DFT results

According to r²SCAN+U shifted to the HSE06 gap, Sr2La2MgMnO8 (space group Pmm2) has a direct absorption onset at α = 1 μm⁻¹ of 3.82 eV, a theoretical absorption threshold measured from the band-gap energy of 0.07 eV, a direct absorption onset at α = 10 μm⁻¹ of 4.61 eV, a direct absorption coefficient at 589 nm of 0.00 per μm and a theoretical maximum power conversion efficiency of a 0.5 μm thick solar cell from direct absorption of 0.2 %. At the r²SCAN level, PdBe5 (space group F-43m) shows a ⟨q_Bader⟩(Pd) of -3.19 e and a ⟨q_Bader⟩(Be) of 1.42 e. At the r²SCAN level, Ca2Ag4Al5 (space group Fmmm) shows a reflectance at 450 nm of 59 %, a reflectance at 550 nm of 58 %, a reflectance at 633 nm of 59 % and a reflectance at 650 nm of 59 %. At the r²SCAN level, BaGaN (space group Cmcm) shows an elastic tensor component C11 of 67.4 GPa, an elastic tensor component C12 of 29.2 GPa, an elastic tensor component C13 of 34.0 GPa, an elastic tensor component C22 of 132 GPa, an elastic tensor component C23 of 47.4 GPa and an elastic tensor component C33 of 100 GPa. At the r²SCAN+rVV10 level, C26H6F10N2 (space group P-1) shows a m*_DOS (electrons) of 7.2 m0, an effective density of states in the conduction band at 300 K of 4.9e+20 cm⁻³, a ΔE to next CB of 0.11 eV, a hole effective mass of 5.3 m0, a hole DOS mass mdh of 5.9 m0 and a hole effective density of states (Nv) at 300 K of 3.6e+20 cm⁻³. According to r²SCAN, Mg14FeGa (space group Amm2) has a theoretical Eg of 0.00 eV. At the r²SCAN level, DyFeSi (space group P4/nmm) shows a shortest Fe–Si distance of 2.41 Å and a shortest Dy–Fe distance of 2.94 Å. According to r²SCAN+rVV10, CaSeO4·2H2O (space group C2/c) has a pressure coefficient of the band gap dE_g/dP of -13.7 meV/GPa, a theoretical volume deformation potential of the band gap aV of 0.61 eV, a theoretical volume deformation potential of the minimum direct band gap of 0.63 eV and a bulk modulus B of 44.8 GPa.